Simulation summary

compound, functional, activation barrier from the separately adsorbed reactants [eV]
the reaction CHCHCHCO* + O* → CCHCHCO* + OH* on Rh(111), RPBE//rev-vdW-DF2, 1.33